First-principles data

According to HSE, rhombohedral VO (R-3m) has a magnetic moment of 1.50 μB per atom.

At the r2SCANh level, cubic AgSbO$_{3}$ (Pn-3) shows a magnetic moment of 0.00 μB per atom.

At the r2SCAN+rVV10 level, monoclinic Sr$_{2}$HfS$_{4}$ (P2$_{1}$/c) shows a magnetic moment of 0.00 μB per atom.

At the r2SCAN+rVV10 level, triclinic CuInAlTe$_{4}$ (P-1) shows a magnetic moment of 0.00 μB per atom.

According to r²SCAN, CuMgOF₂ (Pnnm) (remark: the magnetic order is undecided) has a magnetic moment of 0.00 μB per atom.

At the GGA-PBEsol level, CrTh2N4 (I4/mmm) shows a magnetic moment of 0.00 μB per atom.

According to r2SCAN+rVV10, monoclinic NiHfSe$_{4}$ (P2/m) has a magnetic moment of 0.04 μB per atom.

According to r²SCAN, trigonal Sr$_{2}$Al$_{2}$O$_{5}$ (P-3m1) has a magnetic moment of 0.00 μB per atom.

At the r2SCAN+rVV10 level, MgCdS2 (P2/m) shows a magnetic moment of 0.00 μB per atom.

At the r²SCAN level, monoclinic BF$_{3}$ (P2$_{1}$/c) shows a magnetic moment of 0.00 μB per atom.

At the r²SCAN level, orthorhombic FeB$_{2}$ (Pnma) shows a magnetic moment of 0.00 μB per atom.

According to r2SCAN+rVV10, trigonal PdC (P-3) has a magnetic moment of 0.00 μB per atom.

At the r²SCAN level, orthorhombic RhPd$_{2}$ (Immm) shows a magnetic moment of 0.79 μB per atom.

According to GGA-PBEsol, tetragonal SmMoRuSi$_{2}$ (I-4m2) (remark: 4f moments left out) has a magnetic moment of 0.17 μB per atom.

According to GGA-PBEsol, Ta4Ir5As5 (I-4) has a magnetic moment of 0.00 μB per atom.

At the r²SCAN level, tetragonal Mo$_{3}$Ge$_{2}$ (P4/mbm) shows a magnetic moment of 0.00 μB per atom.